Simulation summary

PBEsol run on CuInPt2 (Pmmm) finished: DOS within ~0.2 eV of E_F = 0.259 states/eV per atom, mean Fermi velocity ⟨v_F⟩ = 8.906 10⁵ m/s, G_VRH = 62.70 GPa, Hill Young's modulus E_H = 170.1 GPa, directionally averaged bare plasma frequency = 6.293 eV, orientation-averaged ρλ product = 12.08 10⁻¹⁶ Ω m²
r2SCAN run on AuCuY2 (Fm-3m), on the lattice of Y2CuGa finished: DOS within ~0.2 eV of E_F = 0.538 states/eV per atom, mean Fermi velocity ⟨v_F⟩ = 5.137 10⁵ m/s, directionally averaged bare plasma frequency = 4.471 eV, orientation-averaged ρλ product = 14.74 10⁻¹⁶ Ω m²
HSE06 run on MoSi2Zr (P21/m), on the lattice of ZrTiSi2 finished: DOS within ~0.2 eV of E_F = 0.520 states/eV per atom
LDA run on SSeTe4Zr3 (P3m1) finished: DOS within ~0.2 eV of E_F = 0.258 states/eV per atom